Simulation summary

C15H18ClNO (space group #2); r²SCAN+rVV10; number of 2p electrons per nitrogen atom in filled states: 3.2; DOS-weighted average of E − E_VBM over occupied N 2p states: -4.29 eV; number of 3p electrons per chlorine atom in filled states: 5.1; DOS-weighted average of E − E_VBM over occupied Cl 3p states: -3.33 eV
Ni4LaP2 (space group #136); r2SCAN meta-GGA; interband contribution to ε2 at 0.5 eV: 74; interband contribution to ε2 at 0.75 eV: 42; interband contribution to ε2 at 1 eV: 27; interband contribution to ε2 at 1.25 eV: 24; interband contribution to ε2 at 1.5 eV: 22; interband contribution to ε2 at 2 eV: 17